Computed values

We ran RPBE on Pd at the Σ13 (431)[-111] symmetric tilt grain boundary in bcc Mo (1.01 nm² per solute atom) (remark: the same calculation in r2SCAN missed its lab check) and found that its segregation energy at the most stable site, relative to a substitutional site in bulk Mo (negative = favorable segregation) is -0.76 eV.